When tetragonal Zn2SiSe4 (space group I-4) (temperature: 300) is calculated with r2SCAN+rVV10, the lattice thermal conductivity along c at 300 K by the Boltzmann equation in r2SCAN is 6.31 W/(m K).